According to ωB97M-V/SMD//B3LYP-D4, water attack on cluster-modeled SiCN (Si(CH$_{2}$SiH$_{3}$)(OH)$_{2}$-NHSiH$_{3}$) with Si-N bond rupture in aqueous solution (direct pathway with no adduct intermediate, in pure water, 3 extra water molecules treated explicitly) (remark: this method missed its lab check; the change with temperature is unreliable; ωB97M-V's Si-N barriers are far below those from measured etch rates) has an effective activation Gibbs energy at 80 °C (maximum rise above the lowest preceding minimum, reactants included) of 103.9 kJ mol⁻¹, a log10 of the pseudo-first-order Eyring rate constant per bond in s⁻¹ at 80 °C in pure water of -2.5, an effective activation Gibbs energy at 160 °C (maximum rise above the lowest preceding minimum, reactants included) of 118.3 kJ mol⁻¹ and a log10 of the pseudo-first-order Eyring rate constant per bond in s⁻¹ at 160 °C in pure water of -1.3.
At the ωB97M-V/SMD//B3LYP-D4 level, the breaking of the Si-O bond in a cluster model of SiO$_{2}$, Si(OSiH$_{3}$)F$_{2}$-OSiH$_{3}$, by aqueous H$_{2}$O$_{2}$ along a pathway that preserves the latter's O-O bond (3 added explicit waters, c(etchant) = 1 mol/L, along the associative path) (remark: this method missed its lab check; the change with temperature is unreliable) shows an effective activation Gibbs energy at 80 °C (maximum rise above the lowest preceding minimum, reactants included) of 83.4 kJ mol⁻¹ and a per-bond log10 TST rate (rate in s⁻¹) for 1 M etchant at T = 80 °C of 0.5.
At the ωB97M-V/SMD//B3LYP-D4 level, the aqueous cleavage of the Si-O bond of Si(OH)3-OH by HF (no further explicit waters, etchant at 1 mol/L, associative path) (remark: this method missed its lab check; the change with temperature is unreliable) shows an effective activation Gibbs energy at 80 °C (maximum rise above the lowest preceding minimum, reactants included) of 100.9 kJ mol⁻¹ and a per-bond log10 TST rate (rate in s⁻¹) for 1 M etchant at T = 80 °C of -2.1.
According to ωB97M-V/SMD//B3LYP-D4, the aqueous cleavage of the Si-O bond of Si(OH)3-OSiH3 (a cluster model of SiO2) by acid hydrolysis with H3O⁺ (1 further explicit water, etchant at 1 mol/L, associative path) (remark: this method missed its lab check; the change with temperature is unreliable; with so few waters the separated reactants lie too high, so the etchant seems too reactive) has an effective activation Gibbs energy at 80 °C (maximum rise above the lowest preceding minimum, reactants included) of 84.1 kJ mol⁻¹, a per-bond log10 TST rate (rate in s⁻¹) for 1 M etchant at T = 80 °C of 0.4, an effective activation Gibbs energy at 160 °C (maximum rise above the lowest preceding minimum, reactants included) of 96.6 kJ mol⁻¹ and a per-bond log10 TST rate (rate in s⁻¹) for 1 M etchant at T = 160 °C of 1.3.
At the ωB97M-V/SMD//B3LYP-D4 level, HBr attack on a Ga(OH)$_{2}$(H$_{2}$O)-NH$_{2}$ cluster representing GaN with Ga–N bond rupture in aqueous medium (3 additional explicit water molecules, 1 M preassociated etchant, incoming ligand binds to the metal first) (remark: this method missed its lab check; the change with temperature is unreliable; the metal has fewer neighbors than in many solids, so may react far more easily than its film; the metal may hold too few waters; ωB97M-V's barriers on metals are below measured ones) shows an effective activation Gibbs energy at 80 °C (maximum rise above the lowest preceding minimum, reactants included) of 39.9 kJ mol⁻¹ and a decadic logarithm of the Eyring–Polanyi rate per bond in s⁻¹ at 80 °C with the pre-formed etchant complex at 1 mol dm⁻³ of 7.0.
According to ωB97M-V/SMD//B3LYP-D4, the aqueous cleavage of the In-O bond of InF2(H2O)-OIn(OH)2(H2O) (a cluster model of In2O3) by F⁻ (3 further explicit waters, etchant at 1 mol/L, a path on which the metal first binds the new group) (remark: this method missed its lab check; the change with temperature is unreliable; the metal has fewer neighbors than in many solids, so may react far more easily than its film; the metal may hold too few waters; ωB97M-V's barriers on metals are below measured ones; forms with a further bridge, which can be much lower, were left out) has an effective activation Gibbs energy at 80 °C (maximum rise above the lowest preceding minimum, reactants included) of 54.2 kJ mol⁻¹ and a per-bond log10 TST rate (rate in s⁻¹) for 1 M etchant at T = 80 °C of 4.8.
At the ωB97M-V/SMD//B3LYP-D4 level, the aqueous reaction of HOCl with GeH$_{2}$(GeH$_{3}$)-GeH$_{3}$ (a model cluster for germanium) that oxidizes the Ge–Ge bond (3 additional explicit water molecules, 1 M etchant, single-step oxidation) (remark: this method missed its lab check; the change with temperature is unreliable; B3LYP-D4 and ωB97M-V disagree, so the saddle may be misplaced; ωB97M-V's barriers for Ge and SiGe are far above those from measured etch rates) shows an effective activation Gibbs energy at 80 °C (maximum rise above the lowest preceding minimum, reactants included) of 154.6 kJ mol⁻¹ and a per-bond log10 TST rate (rate in s⁻¹) for 1 M etchant at T = 80 °C of -10.0.
According to ωB97M-V/SMD//B3LYP-D4, the hydrolytic cleavage of the Si-C bond in aqueous Si(OH)$_{3}$-CH$_{3}$ (a cluster representing a low-k OSG dielectric) (associative pathway in pure water, 3 extra explicit H2O) (remark: this method missed its lab check; the change with temperature is unreliable) has an effective activation Gibbs energy at 80 °C (maximum rise above the lowest preceding minimum, reactants included) of 218.5 kJ mol⁻¹, a log10 of the pseudo-first-order Eyring rate constant per bond in s⁻¹ at 80 °C in pure water of -19.5, an effective activation Gibbs energy at 160 °C (maximum rise above the lowest preceding minimum, reactants included) of 234.1 kJ mol⁻¹ and a log10 of the pseudo-first-order Eyring rate constant per bond in s⁻¹ at 160 °C in pure water of -15.3.
According to ωB97M-V/SMD//B3LYP-D4, H$_{3}$PO$_{4}$-assisted hydrolysis of the Si–N bond in SiH(NH$_{2}$)$_{2}$-NHSiH$_{3}$ (a cluster model of H-rich nitride or polysilazane) in aqueous solution (3 added explicit waters, c(etchant) = 1 mol/L, along the associative path) (remark: this method missed its lab check; the change with temperature is unreliable; probably overstates the barrier, as another protonated group would leave first; ωB97M-V's Si-N barriers are far below those from measured etch rates) has a Gibbs free energy barrier at 80 °C (largest rise from the reactants or any preceding minimum, including off-path minima) of 69.6 kJ mol⁻¹, a per-bond log10 TST rate (rate in s⁻¹) for 1 M etchant at T = 80 °C of 2.6, a Gibbs free energy barrier at 160 °C (largest rise from the reactants or any preceding minimum, including off-path minima) of 70.9 kJ mol⁻¹ and a per-bond log10 TST rate (rate in s⁻¹) for 1 M etchant at T = 160 °C of 4.4.
At the ωB97M-V/SMD//B3LYP-D4 level, the aqueous oxidation of the Si-Ge bond of SiH2(OH)-GeH3 (a cluster model of SiGe) by H2O2 (3 further explicit waters, etchant at 1 mol/L, multistep oxidation) (remark: this method missed its lab check; the change with temperature is unreliable; ωB97M-V's barriers for Ge and SiGe are far above those from measured etch rates) shows an effective activation Gibbs energy at 80 °C (maximum rise above the lowest preceding minimum, reactants included) of 99.4 kJ mol⁻¹ and a per-bond log10 TST rate (rate in s⁻¹) for 1 M etchant at T = 80 °C of -1.8.
According to ωB97M-V/SMD//B3LYP-D4, the attack by water, facilitated by aqueous H$_{2}$PO$_{4}$⁻, that cleaves the Si–N linkage of a SiF$_{3}$-N(SiH$_{3}$)$_{2}$ cluster representing silicon nitride (3 added explicit waters, c(etchant) = 1 mol/L, along the associative path) (remark: this method missed its lab check; the change with temperature is unreliable; another path, with a much lower barrier, may be taken instead; ωB97M-V's Si-N barriers are far below those from measured etch rates) has a Gibbs free energy barrier at 80 °C (largest rise from the reactants or any preceding minimum, including off-path minima) of 45.4 kJ mol⁻¹, a per-bond log10 TST rate (rate in s⁻¹) for 1 M etchant at T = 80 °C of 6.2, a Gibbs free energy barrier at 160 °C (largest rise from the reactants or any preceding minimum, including off-path minima) of 60.4 kJ mol⁻¹ and a per-bond log10 TST rate (rate in s⁻¹) for 1 M etchant at T = 160 °C of 5.7.
At the ωB97M-V/SMD//B3LYP-D4 level, the Si-N bond-breaking reaction in wet etching of silicon nitride by aqueous F⁻ (cluster model Si(NH$_{2}$)F$_{2}$-NH$_{2}$) (3 added explicit waters, c(etchant) = 1 mol/L, along the associative path) (remark: this method missed its lab check; the change with temperature is unreliable; ωB97M-V's Si-N barriers are far below those from measured etch rates) shows an effective activation Gibbs energy at 80 °C (maximum rise above the lowest preceding minimum, reactants included) of 65.7 kJ mol⁻¹ and a per-bond log10 TST rate (rate in s⁻¹) for 1 M etchant at T = 80 °C of 3.1.
According to ωB97M-V/SMD//B3LYP-D4, breaking of the Mo–O bond in the MoO$_{3}$ model compound MoO$_{2}$(OH)-OMoO$_{2}$OH by ethanoic acid under aqueous conditions (explicit solvation by 3 further H2O, 1 mol dm⁻³ etchant, mechanism in which the metal first coordinates the new ligand) (remark: this method missed its lab check; the change with temperature is unreliable; rough, as its top isn't a saddle; B3LYP-D4 and ωB97M-V disagree, so the saddle may be misplaced; the metal has fewer neighbors than in many solids, so may react far more easily than its film; the metal may hold too few waters; ωB97M-V's barriers on metals are below measured ones; forms with a further bridge, which can be much lower, were left out) has an effective activation Gibbs energy at 80 °C (maximum rise above the lowest preceding minimum, reactants included) of 69.1 kJ mol⁻¹ and a per-bond log10 TST rate (rate in s⁻¹) for 1 M etchant at T = 80 °C of 2.6.
At the ωB97M-V/SMD//B3LYP-D4 level, the aqueous cleavage of the Si-F bond of Si(OSiH3)3-F (a cluster model of fluorinated SiO2) by NH3 (3 added explicit waters, c(etchant) = 1 mol/L, along the associative path) (remark: this method missed its lab check; the change with temperature is unreliable) shows an effective activation Gibbs energy at 80 °C (maximum rise above the lowest preceding minimum, reactants included) of 101.3 kJ mol⁻¹ and a per-bond log10 TST rate (rate in s⁻¹) for 1 M etchant at T = 80 °C of -2.1.
At the ωB97M-V/SMD//B3LYP-D4 level, aqueous-phase Si–C bond cleavage by H2O in Si(OH)$_{3}$-CH(SiH$_{3}$)$_{2}$ (SiC or SiCO cluster model) (associative pathway in pure water, 3 extra explicit H2O) (remark: this method missed its lab check; the change with temperature is unreliable) shows an effective activation Gibbs energy at 80 °C (maximum rise above the lowest preceding minimum, reactants included) of 162.4 kJ mol⁻¹, a log10 of the pseudo-first-order Eyring rate constant per bond in s⁻¹ at 80 °C in pure water of -11.1, an effective activation Gibbs energy at 160 °C (maximum rise above the lowest preceding minimum, reactants included) of 176.3 kJ mol⁻¹ and a log10 of the pseudo-first-order Eyring rate constant per bond in s⁻¹ at 160 °C in pure water of -8.3.
At the ωB97M-V/SMD//B3LYP-D4 level, the aqueous cleavage of the Si-N bond of Si(NHSiH3)2F-NHSiH3 (a cluster model of silicon nitride) by water (helped by NH4⁺) (3 added explicit waters, c(etchant) = 1 mol/L, along the associative path) (remark: this method missed its lab check; the change with temperature is unreliable; ωB97M-V's Si-N barriers are far below those from measured etch rates) shows an effective activation Gibbs energy at 80 °C (maximum rise above the lowest preceding minimum, reactants included) of 81.5 kJ mol⁻¹ and a per-bond log10 TST rate (rate in s⁻¹) for 1 M etchant at T = 80 °C of 0.8.